First-principles data

r2SCAN+rVV10 predicts that Hf(NMe2)4 adsorbed on bare rutile SnO2(110) (adsorbed without dissociation, 0.78/nm²) (remark: the gap nearly closes, so it's sensitive to the cell and method) has an E_ads,nl (nonlocal dispersion part of the adsorption energy) of -1.25 eV.
r2SCAN+rVV10 gives InMe3 adsorbed on bare Cu(100) (coverage 0.99 per nm², reacted: split into InCH3 (on Cu) and 2 × CH3 (on Cu), 2 In-C bonds opened) an E_ads,nl (nonlocal dispersion part of the adsorption energy) of -0.59 eV.
r2SCAN+rVV10 gives O2 on clean Ta(110) (coverage 0.81 per nm², reacted: split into 2 × O (on Ta), 1 O-O bond opened) an E_ads,nl (nonlocal dispersion part of the adsorption energy) of -0.17 eV.
r2SCAN+rVV10 predicts that Cl2 adsorbed on TiN(111), with a full layer of NH in the places of the next N (coverage 1.08 per nm², reacted: split into 2 × Cl (on Ti), 1 Cl-Cl bond opened) (remark: an idealized termination) has an E_ads,nl (nonlocal dispersion part of the adsorption energy) of -0.11 eV.
r2SCAN+rVV10 gives atomic H adsorbed on hydroxylated wurtzite ZnO(10-10), with 3.0 terminal OH, 3.0 bridging OH and 3.0 H2O per nm² (adsorbate density 0.75 nm^-2) (remark: a self-trapped state could be lower; the gap nearly closes, so it's sensitive to the cell and method) an E_ads,nl (nonlocal dispersion part of the adsorption energy) of -0.05 eV, a zero-point energy change upon adsorption (ΔZPE) of 0.32 eV and a highest adsorbate harmonic frequency of 3520 cm-1.
r2SCAN+rVV10 gives adsorption structure of SOCl2 on unterminated cubic TaN(100), distorted (coverage 0.65 per nm², reacted: split into SO (on Ta) and 2 × Cl (on Ta), 2 S-Cl bonds opened) (remark: distant slab atoms move, so it may depend on the cell's size; the thin slab distorts; the surface is metastable, as it has a lower form) an E_ads,nl (nonlocal dispersion part of the adsorption energy) of -0.44 eV.
r2SCAN+rVV10 predicts that H* on β-Si3N4(0001) covered with 6.0 NH2 and 6.0 NH per nm² (adsorbate density 0.67 nm^-2) (remark: a self-trapped state could be lower) has an E_ads,nl (nonlocal dispersion part of the adsorption energy) of -0.11 eV, a zero-point energy change upon adsorption (ΔZPE) of 0.32 eV and a highest adsorbate harmonic frequency of 3015 cm-1.
r2SCAN+rVV10 predicts that SOCl2 on clean Co(0001) (coverage 1.19 per nm², reacted: split into S (on Co), O (on Co) and 2 × Cl (on Co), 1 S-O and 2 S-Cl bonds opened) has an E_ads,nl (nonlocal dispersion part of the adsorption energy) of -0.60 eV.
r2SCAN+rVV10 gives In(CH3)3 on bare W(110) (coverage 0.88 per nm², reacted: split into InCH3 (on W) and 2 × CH3 (on W), 2 In-C bonds opened) an E_ads,nl (nonlocal dispersion part of the adsorption energy) of -0.69 eV.
r2SCAN+rVV10 predicts that XeF2 adsorbed on bare Ge(100), with buckled dimers (p(2×2)) (coverage 0.78 per nm², reacted: split into Xe (unbound) and 2 × F (on Ge), 2 Xe-F bonds opened) has an E_ads,nl (nonlocal dispersion part of the adsorption energy) of -0.17 eV.
r2SCAN+rVV10 predicts that Si2H6 on Ru(0001) bearing a (2×2) quarter layer of O at hcp sites (coverage 0.99 per nm², reacted: split into 2 × SiH2 (on O and Ru) and 2 × H (on Ru), 2 Si-H and 1 Si-Si bonds opened) has an E_ads,nl (nonlocal dispersion part of the adsorption energy) of -0.57 eV.
r2SCAN+rVV10 predicts that SiH3 on an initially clean TiO2(101) surface, anatase polymorph (adsorbed without dissociation, 0.86/nm²) (remark: a self-trapped state could be lower; the gap nearly closes, so it's sensitive to the cell and method) has an E_ads,nl (nonlocal dispersion part of the adsorption energy) of -0.18 eV, a zero-point energy change upon adsorption (ΔZPE) of 0.15 eV and a highest adsorbate harmonic frequency of 2235 cm-1.
r2SCAN+rVV10 predicts that AlMe3 adsorbed on bare Si(100), with buckled dimers (p(2×2)) (coverage 0.85 per nm², reacted: split into AlC2H6 (on Si) and CH3 (on Si), 1 Al-C bond opened) has an E_ads,nl (nonlocal dispersion part of the adsorption energy) of -0.31 eV.